Calculated properties

| Formula | Space group | System | Theory | Ionization potential [eV] |
|---|---|---|---|---|
| YFBr2 | - | nanosheet | HSE06 | 8.3 |
| Na6OTe2 | P-3m1 | (10-10) surface, 11.8 Å film | HSE12s | 4.9 |
| orthorhombic AGS(010) | - | film thickness 11.9 Å | HSE06 | 6.6 |
| CuInS2 | - | (010) film, about 8 Å thick (on the ordered crystal's own axes), with Te for the outermost S | MGGAC | 5.5 |